Calculated properties

bare Si(111)-(2×2) surface with adatoms, reaction GeH3Cl(g) → GeH3* + Cl* (dissociative adsorption; GeH3 goes to the Si rest atom and Cl to the Si adatom) at an adatom and the nearest rest atom (bare Si and bare Si), A = 1.54 nm² per surface cell by transition-state theory on HSE06-D3(BJ)//r2SCAN+rVV10 (remark: r2SCAN+rVV10 missed its lab check on barriers) -> log10(rate/s⁻¹) per free site from the gas at 1 Torr, 400 °C 1.9, log10(rate/s⁻¹) per free site from the gas at 1 Torr, 600 °C 2.1, log10(rate/s⁻¹) per free site from the gas at 1 Torr, 800 °C 2.2, log10(rate/s⁻¹) per free site from the gas at 1 Torr, 1000 °C 2.4, log k (base 10, s⁻¹) referenced to the adsorbed state, T = 400 °C 9.0, log k (base 10, s⁻¹) referenced to the adsorbed state, T = 600 °C 9.8
amorphous SiO2 with 2.1 OSiMe3 and 2.1 OH per nm², etch step (*O)3Si(OH) + HCl(g) → (*O)3SiCl + H2O(g) (HCl replacing OH), at the Si that starts bonded to O at 1.60, O at 1.61, O at 1.62 and O at 1.65 Å, whose 1.62 Å bond breaks, 1.45 nm² cell by transition-state theory on HSE06-D3(BJ)//r2SCAN+rVV10 with a ωB97M-V cluster correction (remark: r2SCAN+rVV10 missed its lab check on barriers; one patch of a glass that a learned potential made; one site of one small amorphous model) -> log10(r/s⁻¹) for barrier crossing per vacant site from the gas at 1 Torr and 25 °C -17.2, log10(r/s⁻¹) for barrier crossing per vacant site from the gas at 1 Torr and 250 °C -8.9, log10(r/s⁻¹) for barrier crossing per vacant site from the gas at 1 Torr and 600 °C -4.4, decadic logarithm of the barrier-crossing rate constant in s⁻¹ from the adsorbed state at 25 °C -10.9, decadic logarithm of the barrier-crossing rate constant in s⁻¹ from the adsorbed state at 250 °C -1.0